Calculated properties

[r2SCAN meta-GGA] Pd2PtZn3 (#123): interband ε2 (0.5 eV) = 27, interband ε2 (0.75 eV) = 13, interband ε2 (1 eV) = 12, interband ε2 (1.25 eV) = 12, interband ε2 (1.5 eV) = 11, interband ε2 (2 eV) = 11
[r2SCAN+rVV10] La2SnAs4 (#115): interband ε2 (0.5 eV) = 75, interband ε2 (0.75 eV) = 48, interband ε2 (1 eV) = 18, interband ε2 (1.25 eV) = 13, interband ε2 (1.5 eV) = 9.4, interband ε2 (2 eV) = 7.9
[r2SCAN meta-GGA] SrCa2Mg (P4/mmm): interband ε2 (3 eV) = 3.4, interband ε2 (5 eV) = 2.3
[r2SCAN meta-GGA] TiAgB (#160): interband ε2 (3 eV) = 13, interband ε2 (5 eV) = 7.4
[r2SCAN meta-GGA] Rh4PtGa (#65): interband ε2 (0.5 eV) = 124, interband ε2 (0.75 eV) = 107, interband ε2 (1 eV) = 74, interband ε2 (1.25 eV) = 65, interband ε2 (1.5 eV) = 52, interband ε2 (2 eV) = 28
[r2SCAN meta-GGA] tricopper germanide (#221): interband ε2 (0.5 eV) = 23, interband ε2 (0.75 eV) = 18, interband ε2 (1 eV) = 35, interband ε2 (1.25 eV) = 31, interband ε2 (1.5 eV) = 14, interband ε2 (2 eV) = 3.7
[r2SCAN meta-GGA] Nb3InSn (#11): interband ε2 (0.5 eV) = 35, interband ε2 (0.75 eV) = 36, interband ε2 (1 eV) = 37, interband ε2 (1.25 eV) = 33, interband ε2 (1.5 eV) = 29, interband ε2 (2 eV) = 22
[r2SCAN meta-GGA] Zr4IrCu (#123): interband ε2 (0.5 eV) = 78, interband ε2 (0.75 eV) = 62, interband ε2 (1 eV) = 51, interband ε2 (1.25 eV) = 40, interband ε2 (1.5 eV) = 25, interband ε2 (2 eV) = 27
[r2SCAN meta-GGA] TiMnIr2 (#123): interband ε2 (3 eV) = 29, interband ε2 (5 eV) = 11
[r2SCAN meta-GGA] HfPt9Sn2 (#123): interband ε2 (3 eV) = 20, interband ε2 (5 eV) = 9.2
[r2SCAN meta-GGA] PrCo2B2C (#139): interband ε2 (3 eV) = 9.9, interband ε2 (5 eV) = 5.6
[r2SCAN meta-GGA] DyCu3Ga2 (#191): interband ε2 (3 eV) = 12, interband ε2 (5 eV) = 7.6
[r2SCAN meta-GGA] BaSr2Pd2 (P4/mbm): interband ε2 (3 eV) = 8.8, interband ε2 (5 eV) = 3.1
[r2SCAN+rVV10] BaLaIr (#164): interband ε2 (0.5 eV) = 47, interband ε2 (0.75 eV) = 25, interband ε2 (1 eV) = 21, interband ε2 (1.25 eV) = 13, interband ε2 (1.5 eV) = 9.8, interband ε2 (2 eV) = 4.1
[r2SCAN meta-GGA] Ca2IrPtSn4 (#38): interband ε2 (3 eV) = 14, interband ε2 (5 eV) = 7.9
[r2SCAN meta-GGA] Ni2RhZn6 (P-3m1): interband ε2 (0.5 eV) = 94, interband ε2 (0.75 eV) = 42, interband ε2 (1 eV) = 25, interband ε2 (1.25 eV) = 24, interband ε2 (1.5 eV) = 20, interband ε2 (2 eV) = 18
[r2SCAN meta-GGA] SrScIrO6 (#149): interband ε2 (3 eV) = 3.2, interband ε2 (5 eV) = 0.21
[r2SCAN meta-GGA] Sc4AgAu2Ga (#166): interband ε2 (0.5 eV) = 39, interband ε2 (0.75 eV) = 11, interband ε2 (1 eV) = 9.5, interband ε2 (1.25 eV) = 9.3, interband ε2 (1.5 eV) = 8.1, interband ε2 (2 eV) = 11
[r2SCAN+rVV10] Ga2BiSb (#122): interband ε2 (3 eV) = 16, interband ε2 (5 eV) = 10
[r2SCAN meta-GGA] Mg2Ir3Sn2 (#166): interband ε2 (0.5 eV) = 48, interband ε2 (0.75 eV) = 29, interband ε2 (1 eV) = 15, interband ε2 (1.25 eV) = 14, interband ε2 (1.5 eV) = 20, interband ε2 (2 eV) = 18
[r2SCAN meta-GGA] Mg4Ag5Ga2 (#12): interband ε2 (0.5 eV) = 111, interband ε2 (0.75 eV) = 65, interband ε2 (1 eV) = 43, interband ε2 (1.25 eV) = 28, interband ε2 (1.5 eV) = 24, interband ε2 (2 eV) = 20
[r2SCAN meta-GGA] Zr7In3N2 (#65): interband ε2 (3 eV) = 16, interband ε2 (5 eV) = 8.3
[r2SCAN meta-GGA] Mg5Cu2Ga5 (#12): interband ε2 (0.5 eV) = 98, interband ε2 (0.75 eV) = 54, interband ε2 (1 eV) = 37, interband ε2 (1.25 eV) = 32, interband ε2 (1.5 eV) = 32, interband ε2 (2 eV) = 22
[r2SCAN meta-GGA] AuSb (#225): interband ε2 (3 eV) = 7.0, interband ε2 (5 eV) = 3.3